DFT results

Formula  Symmetry  Case  Theory  Remark  Result  experiment
bcc iron  Im-3m, No. 229  -2.4% [001] uniaxial strain  LDA  -  calculated band-gap energy 0.00 eV  unstrained Fe (Im-3m): band gap = 0 eV (a metal, no gap)
hcp cadmium  P6_3/mmc, No. 194  (0001) biaxial strain, ε = -2%  PBE  doubtful  strain perpendicular to the (0001) plane 1.347 %  -
tetragonal Ir5Ge2Si3  P4/mmm, No. 123  -  r²SCAN  doubtful  N(E) within ~0.2 eV of E_F 0.421 states/eV per atom  -
trigonal Zn8S5Se3  P3m1, No. 156  -  Stillinger-Weber (force field)  -  atomic volume 21.0 Å³ per atom  -